Computed values

Compound  Method  Reaction entropy at 298 K and 1 bar [J/(mol K)]  Zero-point contribution to the reaction enthalpy [kJ/mol]
the gas-phase protolysis Mo(CH2CHCH2)Cp(CO)2 + HI → Mo(CH2CHCH2)I(CO)2 + CpH  ωB97X-D3(BJ)  46.1  7.1
gas-phase metathesis of ScCl3 with SiH3N(CH3)2 to form Sc(N(CH3)2)Cl2 and SiH3Cl  ωB97X-D3(BJ)  -7.4  -1.5